First-principles data

(10-11) MgHf2Rh4Zn surface [R-3m], outermost layer half a layer of Mg, subsurface Rh by r2SCAN meta-GGA → work function 3.76 eV